DD-r2SCAN gives a vacancy of Si in zinc-blende SiGe (space group F-43m) (an ordered alloy, in its lowest form at each charge) (remark: the spin is unsure; not checked against measurements) a relaxation volume (charge -1, Fermi level at the valence band top) of -11.2 Å³, a relaxation volume (charge -1, Fermi level at the conduction band bottom) of -8.6 Å³, a slope of the formation energy with tensile biaxial strain in the (001) plane (charge -1, Fermi level at the valence band top) of 79 meV/%, a slope of the formation energy with tensile strain under uniaxial stress along [110] (charge -1, Fermi level at the valence band top, minimum over orientations) of 31 meV/% and a slope of the formation energy with tensile strain under uniaxial stress along [110] (charge -1, Fermi level at the valence band top, maximum over orientations) of 44 meV/%.